Relaxed structures from a DFT study of these cases:
- tetrakis(dimethylamido)hafnium adsorbed on a full inhibitor layer of butylphosphonic acid (bound by BuPO3H2 → PC4H10O3* + ½ H2; 4.8 per nm²) on bare Pt(111)
- the reaction Hf(NMe2)4 → Hf(NMe2)3* + NMe2* (Hf(NMe2)4 = tetrakis(dimethylamido)hafnium) at a full inhibitor layer of butylphosphonic acid (bound by BuPO3H2 → PC4H10O3* + ½ H2; 4.8 per nm²) on bare Pt(111)
- the reaction Hf(NMe2)4 → C8H23HfN4* + H* (by C-H scission; Hf(NMe2)4 = tetrakis(dimethylamido)hafnium) at a full inhibitor layer of butylphosphonic acid (bound by BuPO3H2 → PC4H10O3* + ½ H2; 4.8 per nm²) on bare Pt(111)
- the reaction [C4H9O3P]H* + Hf(NMe2)4 → [C4H9O3P]Hf(NMe2)3* + HNMe2 (Hf(NMe2)4 = tetrakis(dimethylamido)hafnium) at a full inhibitor layer of butylphosphonic acid (bound by BuPO3H2 → PC4H10O3* + ½ H2; 4.8 per nm²) on bare Pt(111)
- tetrakis(dimethylamido)hafnium adsorbed on a full inhibitor layer of butylphosphonic acid (bound by BuPO3H2 → PC4H10O3* + ½ H2; 4.8 per nm²), less one molecule per cell, on bare Pt(111)
- the reaction Hf(NMe2)4 → C8H23HfN4* + H* (by C-H scission; Hf(NMe2)4 = tetrakis(dimethylamido)hafnium) at a full inhibitor layer of butylphosphonic acid (bound by BuPO3H2 → PC4H10O3* + ½ H2; 4.8 per nm²), less one molecule per cell, on bare Pt(111)
- the reaction Hf(NMe2)4 → Hf(NMe2)3* + NMe2* (Hf(NMe2)4 = tetrakis(dimethylamido)hafnium) at a full inhibitor layer of butylphosphonic acid (bound by BuPO3H2 → PC4H10O3* + ½ H2; 4.8 per nm²), less one molecule per cell, on bare Pt(111)
- the reaction [C4H9O3P]H* + Hf(NMe2)4 → [C4H9O3P]Hf(NMe2)3* + HNMe2 (Hf(NMe2)4 = tetrakis(dimethylamido)hafnium) at a full inhibitor layer of butylphosphonic acid (bound by BuPO3H2 → PC4H10O3* + ½ H2; 4.8 per nm²), less one molecule per cell, on bare Pt(111)

They can include metastable forms and reference structures, such as a clean host or a free molecule. Learned potentials proposed many of the starting structures, and made any amorphous part.

A slab (C40H104HfN4O24P8Pt100), relaxed in r2SCAN+rVV10 with the first 50 atoms held:
281
Lattice="13.878 0 0 -6.939 12.0187 0 0 0 35" pbc="T T F"
Pt 0 1.602 6
Pt 2.776 1.602 6
Pt 5.551 1.602 6
Pt 8.327 1.602 6
Pt 11.102 1.602 6
Pt -1.388 4.006 6
Pt 1.388 4.006 6
Pt 4.163 4.006 6
Pt 6.939 4.006 6
Pt 9.715 4.006 6
Pt -2.776 6.41 6
Pt 0 6.41 6
Pt 2.776 6.41 6
Pt 5.551 6.41 6
Pt 8.327 6.41 6
Pt -4.163 8.814 6
Pt -1.388 8.814 6
Pt 1.388 8.814 6
Pt 4.163 8.814 6
Pt 6.939 8.814 6
Pt -5.551 11.217 6
Pt -2.776 11.217 6
Pt 0 11.217 6
Pt 2.776 11.217 6
Pt 5.551 11.217 6
Pt 1.388 0.801 8.266
Pt 4.163 0.801 8.266
Pt 6.939 0.801 8.266
Pt 9.715 0.801 8.266
Pt 12.49 0.801 8.266
Pt 0 3.205 8.266
Pt 2.776 3.205 8.266
Pt 5.551 3.205 8.266
Pt 8.327 3.205 8.266
Pt 11.102 3.205 8.266
Pt -1.388 5.609 8.266
Pt 1.388 5.609 8.266
Pt 4.163 5.609 8.266
Pt 6.939 5.609 8.266
Pt 9.715 5.609 8.266
Pt -2.776 8.012 8.266
Pt 0 8.012 8.266
Pt 2.776 8.012 8.266
Pt 5.551 8.012 8.266
Pt 8.327 8.012 8.266
Pt -4.163 10.416 8.266
Pt -1.388 10.416 8.266
Pt 1.388 10.416 8.266
Pt 4.163 10.416 8.266
Pt 6.939 10.416 8.266
Pt 0.014 0.029 10.513
Pt 2.791 -0.001 10.526
Pt 8.333 0.021 10.521
Pt 11.112 0.002 10.49
Pt 4.157 2.4 10.51
Pt 6.96 2.394 10.517
Pt 9.71 2.401 10.533
Pt -2.753 4.818 10.533
Pt 0.028 4.798 10.546
Pt 5.533 4.792 10.506
Pt 8.338 4.821 10.488
Pt -4.133 7.2 10.539
Pt -1.393 7.193 10.526
Pt 1.388 7.218 10.527
Pt 4.159 7.197 10.486
Pt 6.954 7.228 10.524
Pt -2.772 9.616 10.517
Pt 0.023 9.596 10.53
Pt 2.77 9.61 10.516
Pt 5.578 9.606 10.522
Pt 8.324 9.608 10.517
Pt -1.393 11.993 10.504
Pt -1.372 2.406 10.551
Pt 1.365 2.423 10.595
Pt 2.772 4.765 10.583
Pt 5.563 1.575 12.724
Pt 6.978 4.017 12.734
Pt 5.563 6.407 12.748
Pt 4.172 8.799 12.744
Pt -5.552 11.207 12.745
Pt 0.026 11.21 12.744
Pt 5.533 11.207 12.75
Pt 2.758 1.614 12.767
Pt 11.097 1.608 12.785
Pt -1.407 4.011 12.803
Pt 9.732 4.007 12.772
Pt -0.008 6.42 12.773
Pt 2.797 6.397 12.753
Pt 8.321 6.406 12.782
Pt -4.167 8.811 12.767
Pt -1.377 8.806 12.766
Pt 2.798 11.219 12.761
Pt 4.218 3.966 12.94
Pt -2.769 11.199 12.924
Pt -0.019 1.563 12.998
Pt 8.324 1.603 12.987
Pt -2.803 6.43 13.017
Pt 1.405 8.816 12.978
Pt 6.933 8.815 12.976
Pt 1.342 4.054 13.057
C 0.006 1.181 15.026
C 4.616 3.742 14.957
C 1.692 8.917 15.023
C 7.028 8.883 15.033
C -2.563 11.155 14.966
C 8.207 1.569 15.05
H 5.493 3.096 15.082
C 1.423 4.359 15.102
C -2.722 6.499 15.08
H 2.715 9.29 15.141
H 13.774 0.1 15.162
H 2.433 4.732 15.239
H 7.903 9.506 15.247
H 0.533 10.73 15.227
H -1.563 11.558 15.155
H 3.16 0.895 15.289
H 7.184 1.253 15.291
H 1.027 1.439 15.316
H 5.765 5.524 15.348
H 0.346 6.236 15.252
H -1.753 6.966 15.285
H 7.256 7.86 15.349
H -2.558 10.101 15.266
H 5.439 10.338 15.327
H 8.896 0.776 15.363
H 3.753 3.2 15.356
H 9.546 3.21 15.43
H 7.852 3.67 15.434
H -2.67 5.45 15.396
H 4.037 5.776 15.431
H 1.669 7.886 15.39
H -4.041 8.197 15.368
H -1.13 2.957 15.517
H 1.367 3.357 15.535
C 8.546 2.875 15.742
C 4.827 5.055 15.678
H 4.994 8.688 15.733
H 11.893 1.458 15.826
C 0.485 5.309 15.829
H 9.134 6.654 15.833
C -3.813 7.233 15.842
C 5.819 9.411 15.78
C 0.73 9.805 15.789
H -4.548 11.411 15.787
C -3.586 11.938 15.757
C -0.996 1.933 15.882
H -0.243 9.313 15.914
H -0.513 4.881 15.956
H 2.05 6.179 16.997
H 2.261 10.741 16.961
H 4.794 0.783 17.076
C 1.337 10.182 17.143
C 3.912 0.135 17.16
C 4.854 4.835 17.185
C 1.114 5.646 17.191
H -2.434 8.116 17.221
C 6.215 9.685 17.233
H 6.997 10.454 17.246
C -0.473 1.969 17.321
H 0.53 2.403 17.304
C 8.527 2.73 17.268
C -3.321 7.473 17.275
H 9.157 1.878 17.549
H 4.012 4.204 17.485
H 5.755 4.275 17.462
H 10.02 4.27 17.51
H 5.507 6.874 17.539
H 0.145 11.963 17.492
H 7.514 2.501 17.623
H -2.681 11.196 17.559
H -0.357 0.95 17.708
H 2.463 1.655 17.713
H 1.389 4.715 17.698
H -2.978 6.521 17.695
H -0.047 7.436 17.665
H 6.666 8.788 17.67
H 1.629 9.274 17.682
H 4.583 11.047 17.706
H 8.379 4.847 17.759
H 3.791 6.609 17.843
H -4.784 9.001 17.82
H -1.478 3.802 17.858
C 9.051 3.999 17.942
C 4.782 6.157 17.939
C 0.399 11.029 18.006
C 2.924 0.758 18.139
C 0.241 6.485 18.128
C 5.05 10.14 18.109
C -4.329 8.101 18.249
H 4.264 9.376 18.161
H -0.537 10.5 18.218
C -1.333 2.796 18.271
H 2.115 0.07 18.41
H 11.557 2.353 18.409
H -0.69 5.963 18.372
H 8.736 7.413 18.506
O 4.748 2.386 19.324
O 9.412 0.118 19.411
O -2.533 9.734 19.467
P 3.773 1.294 19.623
O 2.146 7.912 19.58
P 1.127 11.468 19.586
O 0.904 3.269 19.743
P 9.291 3.907 19.726
P 5.185 5.949 19.67
P 1.049 6.873 19.7
H 9.575 1.655 19.843
H 4.668 3.732 19.85
P -3.485 8.606 19.766
P 5.581 10.516 19.782
O 6.659 11.554 19.811
P -0.579 3.003 19.899
O 6.668 6.036 19.85
H -2.574 11.06 19.889
O 9.945 2.548 20.11
H 1.344 4.674 20.081
O 10.272 4.974 20.149
O -2.591 7.331 20.141
H 1.625 9.35 20.101
O 4.524 0.048 20.218
O 4.517 4.687 20.241
H 7.374 4.834 20.215
H -3.09 6.458 20.179
H 3.57 7.404 20.162
H 3.604 11.405 20.176
H 6.165 0.287 20.33
O 7.145 0.446 20.341
O 1.718 5.602 20.265
H 13.271 0.849 20.387
H 2.007 2.315 20.379
O 7.918 3.972 20.425
O 4.516 7.174 20.436
O 6.176 9.21 20.421
H -2.19 4.432 20.471
H -0.999 7.327 20.459
H 5.544 8.446 20.488
O 1.211 10.189 20.468
O -1.203 4.245 20.597
O 4.319 10.847 20.631
O 2.704 1.665 20.701
O -0.035 7.417 20.679
O -0.87 1.766 20.78
O -4.467 8.868 20.894
H 7.61 10.067 21.664
H -0.822 9.503 22.013
H -4.352 11.394 21.952
H -2.183 10.625 22.142
H 7.085 5.831 22.239
H 1.142 0.309 22.323
N 7.901 10.229 22.627
C -5.191 11.478 22.641
H 6.943 7.522 22.67
C -1.605 9.877 22.684
H 9.091 4.601 22.79
C 7.363 6.561 23.003
Hf -4.459 8.557 23.052
H 6.072 11.197 23.084
N 8.803 6.65 23.16
N -2.458 8.814 23.168
H -0.965 7.341 23.44
H 6.104 9.456 23.423
C 9.399 5.377 23.499
H 10.488 5.438 23.471
H -1.101 10.383 23.521
C 6.691 10.373 23.452
H -4.822 11.661 23.652
H 6.858 6.284 23.941
C -1.738 7.876 24.006
H -2.419 7.138 24.44
H 9.096 5.049 24.504
H 6.987 10.572 24.481
H -1.247 8.394 24.843
N -4.709 9.033 25.084
H -3.192 10.484 25.128
H 7.609 7.674 25.459
C -3.954 10.05 25.777
C 8.206 8.427 25.973
H -4.6 10.864 26.148
H 7.516 9.171 26.405
H -3.444 9.634 26.661
H 8.703 7.937 26.825

A slab (C38H97HfN3O24P8Pt100), relaxed in r2SCAN+rVV10 with the first 50 atoms held:
271
Lattice="13.878 0 0 -6.939 12.0187 0 0 0 35" pbc="T T F"
Pt 0 1.602 6
Pt 2.776 1.602 6
Pt 5.551 1.602 6
Pt 8.327 1.602 6
Pt 11.102 1.602 6
Pt -1.388 4.006 6
Pt 1.388 4.006 6
Pt 4.163 4.006 6
Pt 6.939 4.006 6
Pt 9.715 4.006 6
Pt -2.776 6.41 6
Pt 0 6.41 6
Pt 2.776 6.41 6
Pt 5.551 6.41 6
Pt 8.327 6.41 6
Pt -4.163 8.814 6
Pt -1.388 8.814 6
Pt 1.388 8.814 6
Pt 4.163 8.814 6
Pt 6.939 8.814 6
Pt -5.551 11.217 6
Pt -2.776 11.217 6
Pt 0 11.217 6
Pt 2.776 11.217 6
Pt 5.551 11.217 6
Pt 1.388 0.801 8.266
Pt 4.163 0.801 8.266
Pt 6.939 0.801 8.266
Pt 9.715 0.801 8.266
Pt 12.49 0.801 8.266
Pt 0 3.205 8.266
Pt 2.776 3.205 8.266
Pt 5.551 3.205 8.266
Pt 8.327 3.205 8.266
Pt 11.102 3.205 8.266
Pt -1.388 5.609 8.266
Pt 1.388 5.609 8.266
Pt 4.163 5.609 8.266
Pt 6.939 5.609 8.266
Pt 9.715 5.609 8.266
Pt -2.776 8.012 8.266
Pt 0 8.012 8.266
Pt 2.776 8.012 8.266
Pt 5.551 8.012 8.266
Pt 8.327 8.012 8.266
Pt -4.163 10.416 8.266
Pt -1.388 10.416 8.266
Pt 1.388 10.416 8.266
Pt 4.163 10.416 8.266
Pt 6.939 10.416 8.266
Pt 0.013 0.032 10.516
Pt 2.787 0.003 10.53
Pt 8.331 0.02 10.52
Pt 11.111 0.001 10.489
Pt -1.373 2.406 10.547
Pt 4.152 2.404 10.513
Pt 6.957 2.397 10.514
Pt 9.707 2.4 10.529
Pt -2.752 4.817 10.525
Pt 0.031 4.797 10.547
Pt 5.529 4.797 10.506
Pt 8.336 4.825 10.485
Pt -4.132 7.206 10.536
Pt -1.389 7.197 10.523
Pt 1.39 7.218 10.525
Pt 4.158 7.2 10.487
Pt 6.952 7.234 10.527
Pt -2.775 9.623 10.522
Pt 0.022 9.598 10.528
Pt 2.77 9.61 10.517
Pt 5.578 9.608 10.526
Pt 8.32 9.612 10.522
Pt -1.398 11.996 10.505
Pt 1.363 2.424 10.601
Pt 2.773 4.766 10.588
Pt 5.558 1.582 12.723
Pt 6.975 4.025 12.729
Pt 4.17 8.803 12.748
Pt 0.017 11.213 12.743
Pt 2.751 1.622 12.776
Pt 11.09 1.61 12.779
Pt -1.402 4.01 12.797
Pt 9.732 4.01 12.764
Pt -0.001 6.42 12.771
Pt 2.798 6.401 12.756
Pt 5.563 6.414 12.75
Pt 8.321 6.413 12.776
Pt -4.168 8.818 12.768
Pt -1.383 8.812 12.766
Pt -5.56 11.214 12.754
Pt 2.793 11.22 12.762
Pt 5.529 11.211 12.754
Pt -2.775 11.211 12.94
Pt -0.028 1.57 13.006
Pt 8.319 1.605 12.971
Pt 4.221 3.973 12.954
Pt -2.788 6.423 12.982
Pt 1.402 8.817 12.971
Pt 6.929 8.823 12.999
Pt 1.351 4.055 13.075
C -0.08 1.227 15.04
C 8.17 1.59 15.03
C 4.619 3.76 14.973
C -2.707 6.466 15.041
C 1.641 8.924 15.021
C -2.606 11.246 14.988
H 5.488 3.106 15.102
C 1.448 4.375 15.12
C 7.002 8.907 15.06
H 13.709 0.146 15.191
H 3.045 0.949 15.226
H 2.439 4.801 15.249
H 2.649 9.328 15.165
H 0.426 10.703 15.175
H -1.624 11.691 15.182
H 7.161 1.226 15.258
H 7.73 3.688 15.333
H 0.315 6.209 15.257
H -1.75 6.945 15.267
H -4.048 8.149 15.256
H 7.857 9.558 15.277
H -2.572 10.202 15.32
H 5.377 10.323 15.335
H 8.891 0.837 15.37
H 0.92 1.518 15.369
H -1.293 2.978 15.429
H 3.751 3.231 15.375
H -2.653 5.419 15.361
H 5.807 5.511 15.394
H 4.088 5.821 15.373
H 1.636 7.894 15.391
H 7.257 7.893 15.384
H 9.432 3.281 15.452
H 1.446 3.374 15.562
H 11.766 1.462 15.748
C 8.424 2.922 15.706
C 4.838 5.081 15.682
H 9.123 6.606 15.707
H 4.962 8.663 15.726
C -3.673 12.016 15.734
C 12.737 1.97 15.833
C 0.462 5.281 15.832
C -3.829 7.192 15.753
H -0.334 9.269 15.841
C 5.769 9.404 15.794
C 0.63 9.787 15.75
H -4.616 11.455 15.754
H -0.526 4.821 15.917
H 2.081 10.784 16.968
C 3.764 0.286 17.149
H 4.588 1.007 17.087
H 1.95 6.183 17.089
C 1.171 10.194 17.122
C 8.303 2.806 17.227
C 4.761 4.911 17.195
C 1.01 5.64 17.224
C -3.431 7.474 17.202
H -2.547 8.124 17.199
C -0.689 2.073 17.292
H 0.292 2.555 17.308
C 6.113 9.692 17.261
H 6.864 10.49 17.3
H -0.117 11.919 17.37
H 7.277 2.539 17.513
H 3.868 4.334 17.455
H 9.692 4.429 17.526
H -0.207 7.419 17.519
H -4.952 8.995 17.479
H 2.18 1.691 17.643
H 8.941 1.984 17.566
H 5.61 4.318 17.557
H 3.777 6.786 17.642
H 5.532 6.904 17.57
H 4.398 10.969 17.638
H -2.768 11.385 17.577
H -0.545 1.073 17.716
H -1.786 3.879 17.738
H 8.013 4.913 17.706
H -3.129 6.542 17.694
H 6.579 8.813 17.718
H 1.469 9.304 17.686
H 1.252 4.725 17.775
C 8.722 4.103 17.918
C 4.705 6.264 17.895
C 0.172 11.023 17.931
C -4.539 8.135 18.018
C 2.685 0.825 18.083
C 0.05 6.496 18.054
H 4.152 9.305 18.144
C 4.9 10.104 18.091
H -0.743 10.459 18.146
C -1.629 2.886 18.178
H -0.894 5.967 18.227
H 8.511 7.442 18.207
H 1.916 0.073 18.296
H 11.269 2.413 18.273
O 9.123 0.231 19.312
O 4.283 2.566 19.43
O -2.953 9.858 19.409
P 0.839 11.578 19.499
P 3.387 1.391 19.634
O 1.803 7.995 19.596
P -3.945 8.753 19.596
P 8.905 3.999 19.708
P 4.841 6.103 19.676
P 0.655 7.008 19.675
H 9.286 1.773 19.792
P -0.962 3.137 19.839
O 0.523 3.418 19.764
P 5.309 10.624 19.76
O 6.369 11.667 19.776
H 4.143 3.942 19.859
H -2.928 11.234 19.915
H 3.285 11.522 20.014
O 6.837 0.609 20.148
O 9.635 2.669 20.063
O 6.279 6.094 20.079
H 3.189 7.592 20.058
H 1.28 9.505 20.138
O 4.208 0.185 20.235
H 5.866 0.419 20.226
H 0.871 4.838 20.201
O 3.97 4.927 20.154
O 9.808 5.111 20.183
H 6.972 4.831 20.283
H -3.653 6.636 20.253
O 4.169 7.399 20.306
O -3.184 7.525 20.271
H -1.444 7.5 20.331
H 12.927 1.001 20.373
H 1.575 2.334 20.366
O 7.513 3.952 20.367
H -2.621 4.552 20.409
O -0.502 7.779 20.384
O -5.162 9.124 20.444
O -1.629 4.38 20.49
O 1.107 5.783 20.492
H 5.203 8.565 20.544
O 0.914 10.368 20.475
O 3.986 10.949 20.495
O 2.222 1.623 20.649
O 5.847 9.343 20.567
O 12.593 1.9 20.717
H -3.194 10.058 21.963
Hf 7.599 9.264 22.172
H 7.026 5.585 22.532
H 8.504 6.556 22.565
H 0.393 0.994 22.706
H 12.041 0.151 22.837
H -5.16 11.926 22.833
H 4.887 6.605 22.923
C 7.525 6.419 23.036
N 6.727 7.633 22.952
C -3.244 9.708 22.992
N 6.84 10.979 22.974
H -2.488 8.92 23.119
H 4.806 10.449 23.092
C 0.772 0.096 23.208
H 4.774 8.323 23.326
N -4.566 9.233 23.33
C 5.474 11.272 23.348
C 5.385 7.428 23.452
H -2.947 10.544 23.643
H 7.699 6.133 24.083
H 0.847 0.319 24.283
H 5.394 11.451 24.429
H 5.394 7.177 24.522
C -4.631 8.852 24.725
H -3.913 8.05 24.95
H 8.248 8.503 24.988
H -4.38 9.701 25.378

A slab (C36H94HfN4O21P7Pt100), relaxed in r2SCAN+rVV10 with the first 50 atoms held:
263
Lattice="13.878 0 0 -6.939 12.0187 0 0 0 32.5" pbc="T T F"
Pt 0 1.602 6
Pt 2.776 1.602 6
Pt 5.551 1.602 6
Pt 8.327 1.602 6
Pt 11.102 1.602 6
Pt -1.388 4.006 6
Pt 1.388 4.006 6
Pt 4.163 4.006 6
Pt 6.939 4.006 6
Pt 9.715 4.006 6
Pt -2.776 6.41 6
Pt 0 6.41 6
Pt 2.776 6.41 6
Pt 5.551 6.41 6
Pt 8.327 6.41 6
Pt -4.163 8.814 6
Pt -1.388 8.814 6
Pt 1.388 8.814 6
Pt 4.163 8.814 6
Pt 6.939 8.814 6
Pt -5.551 11.217 6
Pt -2.776 11.217 6
Pt 0 11.217 6
Pt 2.776 11.217 6
Pt 5.551 11.217 6
Pt 1.388 0.801 8.266
Pt 4.163 0.801 8.266
Pt 6.939 0.801 8.266
Pt 9.715 0.801 8.266
Pt 12.49 0.801 8.266
Pt 0 3.205 8.266
Pt 2.776 3.205 8.266
Pt 5.551 3.205 8.266
Pt 8.327 3.205 8.266
Pt 11.102 3.205 8.266
Pt -1.388 5.609 8.266
Pt 1.388 5.609 8.266
Pt 4.163 5.609 8.266
Pt 6.939 5.609 8.266
Pt 9.715 5.609 8.266
Pt -2.776 8.012 8.266
Pt 0 8.012 8.266
Pt 2.776 8.012 8.266
Pt 5.551 8.012 8.266
Pt 8.327 8.012 8.266
Pt -4.163 10.416 8.266
Pt -1.388 10.416 8.266
Pt 1.388 10.416 8.266
Pt 4.163 10.416 8.266
Pt 6.939 10.416 8.266
Pt 0.006 0.021 10.528
Pt 8.319 0.017 10.531
Pt -1.378 2.399 10.526
Pt 1.378 2.39 10.524
Pt 4.169 2.409 10.523
Pt 6.957 2.388 10.543
Pt 9.703 2.4 10.525
Pt -2.778 4.823 10.523
Pt 0.006 4.811 10.49
Pt 2.791 4.792 10.528
Pt 5.543 4.79 10.524
Pt 8.322 4.811 10.496
Pt -4.142 7.205 10.544
Pt -1.405 7.209 10.53
Pt 1.384 7.225 10.522
Pt 4.167 7.208 10.493
Pt 6.949 7.227 10.527
Pt -2.772 9.63 10.529
Pt 0.014 9.606 10.538
Pt 2.757 9.611 10.524
Pt 5.569 9.612 10.526
Pt 8.321 9.61 10.522
Pt -4.144 12.006 10.535
Pt -1.4 12.006 10.529
Pt 4.16 12.013 10.491
Pt 4.152 8.807 12.75
Pt 2.768 1.61 12.762
Pt 5.551 1.6 12.775
Pt 11.094 1.608 12.76
Pt -1.401 4.018 12.755
Pt 1.375 4.017 12.767
Pt 6.945 4.015 12.771
Pt 9.72 4.005 12.773
Pt 0.008 6.401 12.77
Pt 2.776 6.411 12.761
Pt 5.549 6.408 12.767
Pt 8.316 6.397 12.778
Pt -4.167 8.815 12.77
Pt -1.392 8.808 12.772
Pt -5.57 11.222 12.766
Pt 0.002 11.219 12.772
Pt 2.783 11.211 12.773
Pt 5.532 11.229 12.765
Pt -0.008 1.617 12.973
Pt 8.325 1.597 12.99
Pt 4.153 4 12.957
Pt -2.775 6.411 12.994
Pt 1.379 8.805 12.988
Pt 6.933 8.817 12.955
Pt -2.79 11.219 12.986
C 8.521 1.597 15.044
C 0.018 1.692 15.031
C 4.222 3.961 15.012
C 6.955 8.846 15.013
C -2.727 11.215 15.045
C -2.635 6.392 15.056
C 1.465 8.737 15.052
H 9.542 1.949 15.229
H 1.033 2.007 15.294
H 4.148 2.907 15.305
H 7.42 3.436 15.288
H 5.231 4.309 15.255
H -1.666 6.848 15.292
H 1.38 7.681 15.33
H 7.197 7.823 15.32
H -3.916 8.11 15.299
H 2.471 9.088 15.308
H 7.791 9.497 15.292
H -2.619 10.166 15.342
H 5.375 10.299 15.294
H 0.418 10.595 15.318
H -1.798 11.738 15.302
H 8.465 0.552 15.366
H -0.118 0.655 15.362
H 2.854 0.841 15.365
H 11.861 2.327 15.399
H -0.847 3.643 15.367
H -2.601 5.338 15.351
H 3.173 5.822 15.35
H 4.852 8.625 15.403
H -0.587 9.18 15.543
H 2.186 4.392 15.626
H 9.172 6.575 15.604
H -4.825 11.284 15.562
C -0.997 2.605 15.694
C 5.671 9.309 15.668
C 0.414 9.581 15.742
H 6.529 2.006 15.783
C 7.527 2.464 15.791
C 3.198 4.799 15.753
C -3.764 7.119 15.754
C -3.904 11.851 15.755
C -0.863 2.509 17.213
C 8.002 2.713 17.224
H 8.964 3.234 17.181
C 3.598 4.844 17.227
C 5.816 9.364 17.187
H 4.61 5.257 17.284
C -3.505 7.311 17.252
H -4.893 8.975 17.348
C 0.647 9.687 17.253
C -3.632 11.937 17.258
H 4.151 0.602 17.417
H -2.579 7.882 17.392
H 1.689 9.961 17.44
H -0.09 11.717 17.376
H 12.877 1.459 17.504
H 0.154 2.781 17.514
H 6.801 4.497 17.509
H 6.218 8.412 17.55
H 6.542 10.14 17.461
H 4 10.525 17.474
H 1.567 1.183 17.567
H 11.032 3.351 17.554
H 3.648 3.826 17.627
H -3.313 10.958 17.631
H 8.192 1.764 17.739
H -3.361 6.341 17.742
H 2.552 6.695 17.68
H 0.481 8.717 17.736
H 3.799 8.788 17.699
H -1.313 10.504 17.721
H 8.293 7.445 17.857
C 9.204 8.054 17.901
C 4.481 9.626 17.879
C -0.259 10.754 17.871
C -1.846 3.391 17.995
C 7.013 3.556 18.029
H -1.524 4.435 18.006
C 2.101 0.38 18.083
C 2.686 5.695 18.111
H 6.054 3.039 18.156
H 1.689 5.255 18.224
H -5.554 11.588 18.247
O 3.358 2.322 19.49
O 11.084 1.466 19.561
O 8.89 4.792 19.61
O 4.831 6.409 19.601
P -4.415 8.536 19.605
P 0.015 11.007 19.624
P 2.603 1.046 19.672
P 11.945 2.753 19.67
P 7.624 3.97 19.661
P 3.403 5.901 19.742
P 4.651 9.873 19.651
H 11.515 0.568 19.774
O -3.212 9.416 19.782
O 6.264 0.375 20.002
H 5.312 7.796 19.984
O 1.454 11.117 19.973
O 5.183 11.213 19.99
H 5.285 0.328 20.149
H 3.328 3.649 20.083
H 5.883 5.338 20.077
H 9.234 6.36 20.108
H 7.332 9.044 20.132
O 8.245 9.409 20.065
H 10.219 4.137 20.153
O 5.634 8.747 20.173
H -1.626 9.608 20.161
H 2.488 10.176 20.182
H -3.494 11.034 20.169
H 7.327 1.898 20.335
O -0.586 2.609 20.277
O 3.274 9.487 20.306
O -3.326 12.008 20.307
O 7.969 2.634 20.408
H -0.382 5.894 20.381
O -0.692 9.857 20.409
H 0.601 1.677 20.46
O 11.093 3.796 20.538
O 3.319 4.584 20.527
O 6.481 4.631 20.476
O 9.552 7.236 20.467
H 2.779 7.851 20.504
O 1.404 1.076 20.647
O 2.522 6.899 20.566
H -1.8 6.485 21.272
C -0.76 6.162 21.384
H 1.12 4.202 21.538
H -0.169 7.026 21.72
H 10.219 0.557 21.955
H 12.7 0.322 22.236
N -0.655 5.052 22.299
C 0.701 4.591 22.473
H 7.962 5.622 22.494
H 9.426 1.965 22.654
H 8.292 3.895 22.666
C 10.246 1.254 22.803
H 1.361 5.401 22.813
N 11.514 1.94 22.903
Hf -2.274 3.978 22.91
C 12.63 1.037 23.065
H -0.307 1.591 23.107
C 8.506 4.877 23.09
N 9.92 5.145 23.105
H -4.15 7.249 23.053
H 0.739 3.793 23.22
C -3.672 6.46 23.648
H 10.025 0.675 23.714
H -2.595 6.659 23.655
H 12.539 0.458 23.997
H 8.079 4.908 24.105
H 9.848 6.55 24.684
H -0.507 5.784 24.783
N -1.662 4.044 24.918
H 11.149 2.319 25.446
C -0.86 5.075 25.53
C 11.77 3.088 25.904
H 0.017 4.646 26.041
H -1.428 5.624 26.297
H -1.255 2.591 26.393
H 11.192 3.576 26.704
